According to HSE03, the (11-20) surface of MgCd3S2Se2 (R3m) (6.3 Å film) has an E_vac − E_VBM of 6.2 eV. According to LDA, tetragonal Al2Ni2Co (I4/mmm) (remark: doubtful: it includes the strain energy of another functional's geometry) has a ΔE_f of -0.6 eV/atom. At the PBEsol level, neutral V(Y) in tetragonal Rh3YP (I4mm) (25-atom supercell, referenced to the pure elements) shows a defect formation enthalpy ΔH_f of 5.5 eV. At the r2SCAN level, the (10-11) surface plane of trigonal Ba2SeH2 (P-3m1) (slab thickness = 6.9 Å) shows an E_vac − E_VBM of 3.7 eV. At the r2SCAN level, β-cobalt aluminide shows a cell parameter a of 2.823 Å. In the lab, it shows a = 2.86 Å (CsCl type). At the SCAN+rVV10 level, monoclinic Ta2FeS6 (C2/m) (remark: doubtful: it includes the strain energy of another functional's geometry) shows a ΔE_f of -1.0 eV/atom. According to HSEsol+SOC, the (10-10) surface plane of trigonal Mo5Ta (P-3m1) (slab thickness = 7.7 Å) has a theoretical energy band gap of 0.0 eV. According to PBEsol, the (10-11) surface of Zr6Mn7 (R-3m) (8.4 Å film) (remark: doubtful: the cells may be in different spin or electronic states, so their differences needn't come from the stated change) has a smallest interatomic separation of 2.117 Å. According to r2SCAN, cubic Co8Mn4V3Ta (Pm-3m) has a ΔE_f of -0.2 eV/atom. At the PET-OMAD-S (machine-learned potential) level, Li(Cd) in trigonal Cd2SrAs2 (P-3m1) (1/12 substitution) shows a substitution energy of -0.6 eV. At the LDA level, the (100) surface of Al2BP3 (Imm2) (5.4 Å film) shows an E_vac − E_VBM of 5.6 eV. According to r2SCAN, neutral Te(As) in rhombohedral Sc8As3Te4S (R-3m) (32-atom supercell, referenced to the pure elements) has a defect formation enthalpy ΔH_f of 1.0 eV. According to optB88-vdW, tetragonal GaPd2SrSi (P4/nmm) has an electronic density of states near the Fermi level (within about 0.4 eV) of 0.552 states/eV per atom. According to optB86b-vdW, the (110) surface plane of cubic RhRb3H6 (Fm-3m) (slab thickness = 6.1 Å) (remark: doubtful: it includes the strain energy of another functional's geometry) has a surface formation energy of 0.4 J m⁻². At the OFR2 level, C(N) (site 7 of 8) in trigonal Nb3Ta4ZrN8 (P3m1) (4.17% C substitution) shows an electronic density of states near the Fermi level (within about 0.4 eV) of 0.271 states/eV per atom. At the HISS level, a slab model of the (100) surface of SnPtSe (thickness ~9 Å, Ge replacing the outermost Sn atoms) shows an E_vac − E_VBM of 5.2 eV.